Simulation summary

At the r²SCAN level, ScHfPtPd in F-43m shows a density of 12.13 g/cm^3, an average distance from each atom to its closest neighbor of 2.857 Å, a lattice parameter along the a axis of 6.599 Å and an average of the 8 shortest interatomic distances from the Sc site of 2.857 Å.